Simulation summary

formula  space group  case  method  remark  substitutional energy [eV]
Al₆P₂AsSb₃  P3m1, No. 156  selenium incorporated on the antimony sublattice (Se_Sb) (site 1 of 3), 1 of 12 replaced  PET-OMat-S (machine-learned potential)  -  -0.94
Rb2LiCdF6  Fm-3m  Mg substituting for Li, 1 in 4  BEEF-vdW  doubtful: it includes the strain energy of another functional's geometry  -5.23